LaMg₄Pd in Pmma, No. 51 | r²SCAN | London penetration depth without defects in r2SCAN, with any correction for spin-orbit coupling 73 nm | coherence length without defects in r2SCAN, with any correction for spin-orbit coupling 577 nm | product of λ and the phonons' mean square energy in r2SCAN, with any correction for spin-orbit coupling 117 meV² | logarithmic mean energy of the phonons that couple in r2SCAN, with any correction for spin-orbit coupling 11.4 meV | depairing current density without defects 3 MA/cm²
Mg₃InSb₅Se₆S₆ in Cm, No. 8 | r2SCANh | computed band gap 2.0 eV
ZnGaAlO₄ in Imma, No. 74 | Boltzmann equation in the hybrid HSE06 | share of the lattice thermal conductivity that is tunnelling between modes at 300 K by the Boltzmann equation in HSE06 1.92 % | ratio of the best direction's lattice thermal conductivity to the worst's at 300 K by the Boltzmann equation in HSE06 1.06 | lattice thermal conductivity in HSE06 at 300 K in the worst direction 23.0 W/(m K) | mean width of the phonons, as a share of their frequency, at 300 K by the Boltzmann equation in HSE06 1.25 % | mean lattice thermal conductivity at 300 K by the Boltzmann equation in HSE06 23.69 W/(m K)
Al₇B₁₈ in R-3m, No. 166, spin-orbit: if heavy | isotropic Eliashberg theory in r2SCAN | superconducting temperature by isotropic Eliashberg theory in r2SCAN, with any correction for spin-orbit coupling 2.5 K
(Se4S2)(Se6)2 in P-1 | r2SCAN+rVV10 | lattice thermal conductivity in its best direction at 300 K by the Boltzmann equation in r2SCAN 1.05 W/(m K)
MgSn4Te5 in I4/m | r2SCAN+rVV10 | volume 31 Å³ per atom
Os₂N in P6₃/mmc, No. 194 | r²SCAN | density 19.31 g/cm³ | cohesive energy 6.26 eV/atom | states at Fermi level 0.643 per eV per atom
Li₆Pd₅As in P-62m, No. 189 | r²SCAN | energy of formation -0.5 eV per atom
Cu4Te5Se in Pmmn | r²SCAN | volume 24 Å³ per atom
SnGeSeS in Pmc21, temperature: 900, bands: hse06, carriers: holes, doping: 19 | strained cells' levels (r2SCAN, without spin-orbit coupling) | holes' deformation potential 3.2 eV
Sc2OS in P63/mmc, (0001) surface | r2SCAN+rVV10 | work function 3.6 eV
Sm₄MgRh in F-43m, No. 216 | r²SCAN (remark: 4f moments left out) | net moment 0.0 μB per atom
Ba5Pt2W2O15 in P321, no spin | r²SCAN | volume 14 Å³ per atom
ordered MgSe₀.₅S₀.₅ in R-3m, No. 166 | TASK | computed excess of the least direct gap over the band gap in TASK 0.73 eV
Ca4ThIr in I4/m | r²SCAN | energy of formation -0.3 eV per atom
Zr₃Ta₂Ge₃ in P6₃/mcm, No. 193 | r²SCAN | volume 18 Å³ per atom
MgHfS₃ in R3c, No. 161, temperature: 300 | r²SCAN | lattice thermal conductivity in its best direction at 300 K by the Boltzmann equation in r2SCAN 4.35 W/(m K) | mean lattice thermal conductivity with one isotope of each element at 300 K by the Boltzmann equation in r2SCAN 3.65 W/(m K) | share of the heat-carrying phonons' scattering that is by four-phonon collisions at 300 K by the Boltzmann equation in r2SCAN 7.4 % | free path beyond which half of the heat is carried at 300 K by the Boltzmann equation in r2SCAN 49.5 nm | lattice thermal conductivity along a at 300 K by the Boltzmann equation in r2SCAN 3.28 W/(m K) | lattice thermal conductivity along b at 300 K by the Boltzmann equation in r2SCAN 3.28 W/(m K)
Cu₂Ti₃O₈ in C2/m, No. 12 | HSE06, on the structure from r2SCAN+U, of the electrons alone, at long wavelengths | birefringence 0.277 | refractive index 2.246
Mn₃TaO₈ in Immm, No. 71 | HSE06 | volume 10 Å³ per atom
LiLa₂VO₆ in P2₁/c, No. 14 | r²SCAN | bulk modulus 109 GPa
Cu₂MgO₄ in I4₁/amd, No. 141, spin-unpolarized | r2SCAN+U | volume 11 Å³ per atom
MgCdInAsSe₂ in R3m, No. 160 | ensemble Monte Carlo (on r2SCAN's valleys corrected by HSE06) (remark: with imaginary phonons left out) | fall of the electrons' velocity between the field of its maximum and twice that field 32 % | maximum drift velocity of electrons 1.75 10⁷ cm/s | field at which electrons reach 90% of their maximum velocity 21 kV/cm | electron mobility along the field by Monte Carlo 750 cm²/(V s) | field at the electrons' peak velocity 28 kV/cm | mean velocity of electrons over their first 50 nm at 100 kV/cm 3.80 10⁷ cm/s
InSiPSe in P63mc | HSE06 with spin-orbit coupling where it matters, at 300 K | density-of-states mass of the electrons in HSE06 2.27 mₑ
LiHfS₂ in P6₃/mmc, No. 194, wavelength: 633, thickness: 10 | r²SCAN | contrast of the reflectance between polarisations at 633 nm 8 points